DFT-r2SCAN gives hexagonal RhAuZn (P63/mmc) a Rh–Zn nearest-neighbor distance of 2.53 Å and an Au–Au nearest-neighbor distance of 2.68 Å.
DFT-r2SCAN predicts that cubic MnFeNiSn (F-43m) has a Fe–Sn nearest-neighbor distance of 2.61 Å, a Mn–Fe nearest-neighbor distance of 2.61 Å and a Mn–Ni nearest-neighbor distance of 2.61 Å.